Calculated properties

2H-CSi, initialized in the wurtzite phase by PET-MAD-S 1.6+D3(BJ) (machine-learned potential) -> total energy with respect to the R3m structure 10.19 meV/atom